DFT results

* unsupported 6-cation-layer HfO2 (010) slab cleaved from the monoclinic P21/c phase, 1 × (O → NH) per face per cell, cell area 26 Å²: one-shot HSE06 on r²SCAN+rVV10 orbitals and geometries (remark: not checked against measurements) surface energy (mean of both faces, relative to the crystal and free NH3 and H2O at 0 K) 2.07 J/m², energy relative to the bulk monoclinic (P21/c) phase and free NH3 and H2O at 0 K 566.8 meV per cation, energy change from the bare film (per O replaced by NH, taking up NH3 and giving off H2O, negative if favorable) 1.045 eV
* Si(OH)F-Si bond cleavage on model Si(100) (edge of a Si10 cage, H caps, etchant: F⁻, solvent: water), 3 extra explicit H2O, [etchant] = 1 M, associative pathway: LC-ωPBE-D3(BJ)/SMD//B3LYP-D4 (remark: this method missed its lab check; in ωB97M-V/SMD it lies below a neighboring minimum, so is no barrier from that side) Gibbs energy of the first transition state relative to the separated reactants (Si-F forms, 25 °C) 21.5 kJ/mol
* reaction Al(CH3CH(CH2)CH3)(N(CH3)2)* → Al(CH3CH(CH2)CH3)* + N(CH3)2* on Al-terminated γ-TiAl(110): rev-vdW-DF2 (remark: this method missed its lab check) activation barrier from the adsorbed reactant 0.75 eV
* the reaction CNH2* → CNH* + H* on N/Ti-terminated TiN(100): r²SCAN+rVV10//rev-vdW-DF2 (remark: the same calculation in rev-vdW-DF2 missed its lab check) activation barrier from the adsorbed reactant 0.86 eV
* hydroxylated m-ZrO2 (-111) surface, bridging OH density 4.5 nm⁻², following replacement of 0.8 OH nm⁻² by Cl, 1.33 nm² surface cell: r²SCAN+rVV10 mean Bader charge before the modification (surface Zr bonded to 1 Cl of the added atoms) 2.67 e, mean Bader charge after the modification (surface Zr bonded to 1 Cl of the added atoms) 2.64 e, mean length of the intact back bonds to O before the modification (surface Zr bonded to 1 Cl of the added atoms) 2.177 Å, mean length of the intact back bonds to O after the modification (surface Zr bonded to 1 Cl of the added atoms) 2.163 Å
* the gas-phase dissociative electron attachment e⁻ + MoO2Cl(NEtMe) → MoOCl(NEtMe)⁻ + O: PBE0-D3(BJ)//ωB97X-D3(BJ) (remark: not checked against measurements) thermochemical threshold energy at 0 K 5.15 eV
* unsupported 5-cation-layer Hf0.5Zr0.5O2 (111) slab cleaved from the monoclinic P21/c phase, alternating Hf/Zr planes, optimized in-plane lattice constants, areas from the as-cut cell, no adsorbates: one-shot HSE06 on r²SCAN+rVV10 orbitals and geometries (remark: this method missed its lab check; the k-mesh can miss a band edge) ionisation energy (from the bulk band edge, mean of both faces) 7.99 eV
* gaseous HfH2Cl, name: chlorodihydridohafnium: PBE0-D3(BJ)//ωB97X-D3(BJ) (remark: not checked against measurements) vertical ionization energy 7.95 eV, adiabatic ionization energy 7.40 eV, vertical electron affinity 0.65 eV, adiabatic electron affinity 0.75 eV, anion vertical detachment energy 1.09 eV
* dissociation of adsorbed Rh(CH3C(O)CHC(CH2)O) into Rh* and CH3C(O)CHC(CH2)O* on Rh(111): harmonic transition-state theory on optB88-vdW//rev-vdW-DF2 (remark: the same calculation in rev-vdW-DF2 missed its lab check on barriers) log10 of the forward rate constant in s⁻¹ (200 °C) 5.3, log10 of the forward rate constant in s⁻¹ (300 °C) 6.6, log10 of the forward rate constant in s⁻¹ (400 °C) 7.6, log10 of the backward rate constant in s⁻¹ (300 °C, per site at unit coverages) 10.1
* a-In–Ga–Zn–O with cation ratio In:Ga:Zn = 1:3:2, Ga atom (bonded to 4 O; 3.58 Å from the defect) at interstitial H (charge +1; as a hydroxyl; nearest metals Ga at 2.5 Å, Zn at 2.7 Å, In at 2.8 Å, Ga at 3.4 Å and Ga at 3.4 Å): HSE06 on r²SCAN geometries (remark: such values missed their lab check; a learned potential made the glass) quadrupole coupling C_Q of ⁷¹Ga 21.5 MHz
* a-InGaZnO4, O atom (neighbours Ga at 1.94 Å (which has 5 O), In at 2.28 Å (6 O), In at 2.33 Å (5 O), Zn at 2.34 Å (5 O), In at 2.43 Å (6 O)), defect-free quenched configuration #6, spectral broadening 1 eV, measured ZnO peak used as the energy calibration standard: r²SCAN with a full core hole (remark: such values missed their lab check; a learned potential made the glass) onset of the O K-edge absorption (where the cross-section reaches 0.25 Mb) 531.89 eV, centroid of the O K-edge absorption (over 528 to 548 eV) 537.96 eV, peak energy of the O K-edge absorption (1st of 3 peaks) 533.4 eV, peak energy of the O K-edge absorption (2nd of 3 peaks) 534.9 eV, peak energy of the O K-edge absorption (3rd of 3 peaks) 537.4 eV
* beta-Ga2O3 [C2/m], vacancy of O, on the O site with 4 Ga neighbours at a mean 2.01 Å, net spin 0 μB at charge +2 and 1 μB at charge +1, in a metastable form at charge +1: DD-r²SCAN (remark: one charge is never the lowest (negative U); from an extrapolated curve; such values missed their lab check) relaxation energy (charge +1, from the geometry of charge +2) 1.10 eV, Huang Rhys factor (charge +1, from the geometry of charge +2) 35
* a-In–Ga–Zn–O with cation ratio In:Ga:Zn = 4:2:3, O atom (neighbours Zn at 1.97 Å (which has 4 O), Zn at 1.98 Å (4 O), In at 2.14 Å (5 O), In at 2.22 Å (5 O); 2.64 Å from the defect) at interstitial H (charge 0; as H on metal; nearest metals Zn at 1.7 Å, In at 2.4 Å, Zn at 3.0 Å, In at 3.2 Å and Zn at 3.2 Å): LAK on r²SCAN geometries (remark: a learned potential made the glass; the structure isn't a minimum in HSE06; this form is never the stable one in HSE06) net s spin on the atom (in its PAW sphere) 0.003 electrons, net p spin on the atom (in its PAW sphere) 0.065 electrons
* substitutionally doped 2H-WS2 (P63/mmc, Ta on W, site fraction 12.5%, N_Ta = 2.3×10²¹ cm⁻³), layered bulk, neutral dopants in a periodic supercell, undoped r2SCAN+rVV10 lattice parameters, without SOC: r²SCAN on r²SCAN+rVV10 geometries (remark: the same calculation in HSE06 missed its lab check) calculated change in the band gap on doping (between the host-like band edges) -0.129 eV
* Gd–Si co-doped polar o-phase Hf0.5Zr0.5O2 (Pca2_1) with Gd on 6.25% and Si on 3.12% of cation sites, compensated by vacancies on 1.56% of O sites, 0 GPa, one Zr15Hf14Gd2SiO63 quasirandom supercell, spatially uniform +P to −P switching, tetragonal pathway: DFT-LDA (remark: the same calculation in r2SCAN+rVV10 missed its lab check; real films switch at far lower fields) intrinsic coercive field from the path's steepest slope (forward) 10.9 MV/cm, intrinsic coercive field from the path's steepest slope (backward) 6.8 MV/cm
* gas-phase dissociation CoMe(CO)3⁻ → Co(CO)3 + CH3⁻: ωB97M-V//ωB97X-D3(BJ) (remark: not checked against measurements; the double hybrid and the other functionals disagree) dissociation energy at 0 K 3.02 eV
* Si, diffusion of interstitial Ga, path: the lowest for long-range travel, charge +1: GGA-PBEsol migration barrier 1.25 eV
* InP [F-43m], hydrostatic stress fixed at σh = 2 GPa, tensile: GGA-PBEsol lattice constant a 5.942 Å [experiment: InP (F-43m) at ambient pressure: a = 5.87 Å (300 K)]
* MgSiO3 (amorphous), reaction Mg-O + H2O → Mg-OH + H-O of one molecule with one Mg-O bond, at one 3.04 Å bond picked as typical, with the attacked Mg bonded to 5 O, and the leaving O to 2 Si at angles of 77° and 149° to the bond, at the transition state: r²SCAN+rVV10 (remark: a learned potential made the glass; other bonds change too; the attacked bond doesn't fully break) imaginary wavenumber with the rest of the glass held still 270 cm-1, distance from the attacked Mg to the leaving O 3.11 Å, distance from the attacked Mg to the molecule's O 2.00 Å, distance from the molecule's O to the transferred H 2.40 Å, distance from the leaving O to the transferred H 0.99 Å
* an O dangling bond (backed by one Si) near the interface of SiO2 on Si0.75Ge0.25(001) strained to Si, 5.3 Å into the amorphous SiO2 from interface 1, total charge 0, reaction: O-H → bare O + H on a nearby anion: RPBE + transition-state theory with a kT/h prefactor (remark: one path at one site in one model; not checked against measurements) log10 of the zero-point-corrected forward rate per second (at 125 °C) -20.0, log10 of the zero-point-corrected forward rate per second (at 400 °C) -6.3, log10 of the zero-point-corrected reverse rate per second (at 125 °C) 9.3, log10 of the zero-point-corrected reverse rate per second (at 400 °C) 11.0
* Co-doped Cu Σ5 (310)[001] symmetric tilt grain boundary (fcc), one solute per 0.81 nm² of boundary area: GGA-PBEsol (remark: only its sign in r2SCAN was checked against measurements) Rice-Wang change in the work of separation per solute atom (negative if embrittling) (solute at its most stable site on either fracture surface) -0.22 eV
* gas-phase ligand-exchange reaction PtCl2(CO)2 + BH3 → PtHCl(CO)2 + BH2Cl: transition-state theory with Eckart tunneling on ωB97M-V//ωB97X-D3(BJ) (remark: not checked against measurements; overstated, as the saddle lies below the reactants) log10 of the reaction probability per collision (100 °C, high-pressure limit) -2.8, log10 of the reaction probability per collision (200 °C, high-pressure limit) -3.2, log10 of the reaction probability per collision (300 °C, high-pressure limit) -3.4, log10 of the reaction probability per collision (400 °C, high-pressure limit) -3.5
* GaAs [F-43m], ordered Si-for-As substitution (1 per 8 As sites), charge-neutral Ga8As7Si cell with F-43m symmetry, under [111] uniaxial tensile stress, remaining stresses zero: r2SCAN meta-GGA (remark: on a coarse k-mesh that may miss the band edges) band gap (from the highest filled to the lowest empty level, so zero if the guest adds carriers, at r2SCAN's highest stress) 0.00 eV
* one Rh atom on a suspended 1H-MoS2 monolayer having a single upper-face S vacancy, with 6% biaxial tensile strain: HSE06+rVV10 on r²SCAN+rVV10 geometries (remark: the same calculation in r2SCAN+rVV10 missed its lab check) binding energy (at its deepest site, against the free atom, positive if bound) 4.72 eV, energy relative to the free atom (at the transition state for passing through) -3.80 eV, energy relative to an adatom on the pristine sheet (at its deepest site) -1.77 eV, energy relative to an adatom on the pristine sheet (at the transition state for passing through) -0.85 eV
* gas-phase reaction Al(CH3O)Cl2 → Al(HCHO)Cl2 + H: CCSD(T)//PBE0-D3(BJ) (remark: not checked against measurements) reaction enthalpy at 298 K 402.5 kJ/mol
* beta-Si3N4 [P63/m], C on N's site, on the N site with 3 Si neighbours at a mean 1.74 Å, net spin 1 μB at charge 0 and 0 μB at charge -1, in a metastable form at charge 0: HISS (remark: this method missed its lab check) transition level above valence band (0/-1) 2.56 eV, transition level below conduction band (0/-1) 4.06 eV
* porous OSG low-k dielectric (SiCOH) with Si:CH3 = 3:2 (represented by Si27C18O45H54), reaction Si-CH3 + HCl → Si-Cl + CH4 of one molecule with one Si-CH3 bond, one bond chosen as representative, 1.83 Å long, coordination 3 O + 1 C at the attacked Si and 3 H + 1 Si at the leaving C, angles to the bond at that C 110°, 111°, 111°: transition-state theory on r²SCAN+rVV10 (remark: not checked against measurements; the glass is a bond-switching model; no tunnelling or back reaction) log10 of the prefactor in s⁻¹ (including the zero-point term, 25 °C) 12.0, log10 of the rate constant in s⁻¹ (once the molecule is beside the bond, 400 °C) -3.2, log10 of the rate per bond in s⁻¹ (in equilibrium with the gas at 1 bar, 400 °C) -7.1, log10 of the prefactor in s⁻¹ (including the zero-point term, 400 °C) 11.9, log10 of the rate constant in s⁻¹ (once the molecule is beside the bond, 900 °C) 3.2, log10 of the rate per bond in s⁻¹ (in equilibrium with the gas at 1 bar, 900 °C) -1.7
* reaction SiN(CH3)2* → N(CH3)2* + Si* on Si-terminated tetragonal MoSi2(112): rev-vdW-DF2 (remark: this method missed its lab check; no saddle, as the path falls straight to the products; the top lies below the separated reactants or products) energy of the proposed path's top above the adsorbed reactant -0.06 eV
* α-cristobalite SiO2(101) surface with a single-silanol density of 4.9 nm⁻², reaction O-H* + MoOCl4 → O-MoCl4(OH)* (addition across a double bond), 1.63 nm² surface cell: transition-state theory on rev-vdW-DF2//r²SCAN+rVV10 (remark: not checked against measurements; a higher saddle may lie on the way) log10 of the rate constant of crossing the barrier in s⁻¹ (from the adsorbed state, 300 °C) 3.4, log10 of the rate constant of crossing the barrier in s⁻¹ (from the adsorbed state, 400 °C) 4.8
* W_Nb point defect in R3c LiNbO3, located at the 180° domain wall with wall plane (11-20), Y-wall, charge state +1, defect site (0, 0, 0) in rhombohedral coordinates of the non-polar reference structure, 82 Å² wall area per defect: r²SCAN+rVV10 (remark: not checked against measurements; uncorrected for its images' field, which can attract the wall) binding energy to the wall (positive if they attract) 0.000 eV, size of its energy difference between the two domains 0.000 eV
* CpH adsorbed on Si-terminated NiSi2(111): rev-vdW-DF2 (remark: this method missed its lab check) adsorption energy (negative if bound) -1.46 eV, formation energy (against CH4(g) and H2(g)) 4.54 eV
* elementary step SiH2Br* → SiH2* + Br* on the Si-terminated (210) surface of TiSi (cell with b < c < a): rev-vdW-DF2 Si-Br distance in the transition state (breaking bond) 2.74 Å, magnitude of the transition state's imaginary frequency (rigid slab) 57 cm-1, net Bader charge on the adsorbate in the transition state -0.71 e, zero-point correction to the forward barrier -0.01 eV